Calculated properties

Within MACE-MPA-0 (machine-learned potential), NbNi2Si2 (I4/mmm) is found to have a bulk modulus B of 183 GPa. Within GGA-PBEsol, rhombohedral Ca2Pd3Sb (R-3m) is found to have a bulk modulus B of 97 GPa. Within MACE-MPA-0+D3(BJ) (machine-learned potential), ZnHfO3 (R3c) is found to have a bulk modulus B of 127 GPa. Within MACE-MPA-0 (machine-learned potential), NaZnCdGaO4 (I-4) is found to have a bulk modulus B of 94 GPa. tetragonal HfZrMoNi (P4mm) was studied in MACE-MPA-0 (machine-learned potential), where its bulk modulus B equals 141 GPa. Within GGA-PBEsol, Mg6IrAg2 (P-3m1) is found to have a bulk modulus B of 63 GPa. Within GGA-PBEsol, orthorhombic Ti2W2CN (Imm2) is found to have a bulk modulus B of 249 GPa. Within GGA-PBEsol, orthorhombic ordered PtGe0.5Si0.5 (Pmn21) is found to have a bulk modulus B of 181 GPa. Within GGA-PBEsol, rhombohedral KYSSe (R3m) is found to have a bulk modulus B of 43 GPa. cubic Hf2NbPt (Fm-3m) was studied in GGA-PBEsol, where its bulk modulus B equals 172 GPa. Within GGA-PBEsol, monoclinic In3AsS3 (Cm) is found to have a bulk modulus B of 26 GPa. Within r²SCAN, tetragonal CaMgSb (I4/mmm) is found to have a bulk modulus B of 46 GPa. BaSr3Ag4Sb4 (C2/m) was studied in PET-OMat-S (machine-learned potential), where its bulk modulus B equals 40 GPa. Within PET-OMat-S (machine-learned potential), NiIn4 (Pm-3m) is found to have a bulk modulus B of 49 GPa. Within GGA-PBEsol, Ti3HfCN3 (P4mm) is found to have a bulk modulus B of 274 GPa. Cs2SCl6 (Fm-3m) was studied in PET-OMAD-S (machine-learned potential), where its bulk modulus B equals 12 GPa.